First-principles data

According to r²SCAN on r²SCAN+rVV10 geometries, a surface Ni atom (bonded to H and 4 Si, and to Si of the adsorbate; 0.2 Å above the adsorbate-free surface's top heavy atom; one of 2 alike) beside intact adsorbed trisilylamine on bare NiSi (010) substrate (Pnma axes, b < a, c) (θ = 0.89 nm⁻²) (remark: the thin slab distorts; the surface is metastable, as it has a lower form; partly dissociated, with a bond stretched by over 18%; at best metastable, as a reacted form is lower) has a ground-state QTAIM charge of Ni of -0.53 e, a Bader atomic charge q(Ni) in the core-hole final state, hole charge counted of -0.13 e and a CLS_max − CLS_min for Ni 2p3/2 over like atoms (initial state) of 0.18 eV.